1. BeMg3S2Se2 in R3m, -2.25% biaxial strain in the (10-10) plane, other dimensions held: rSCAN computed E_g 3.18 eV
2. gallium vanadate in No. 141: N12-SX computed E_g 4.73 eV
3. Sc8In2AlGa in No. 44, +4.5% biaxial strain in the (100) plane: DFT-r2SCAN computed E_g 0.00 eV
4. Y4HfSi3O14 in R-3m: PBE0 computed E_g 6.44 eV
5. YTiF6 in Fm-3m, +0.5% biaxial strain in the (110) plane: DFT-PBEsol computed E_g 0.00 eV
6. Ba2PbBr3I3 in No. 174: DFT-HSE06 computed E_g 3.86 eV
7. TiPt7 in No. 139, +1% biaxial strain in the (001) plane, other dimensions held: BEEF-vdW computed E_g 0.00 eV
8. Hf2NbAl in No. 63: r²SCAN+SOC computed E_g 0.00 eV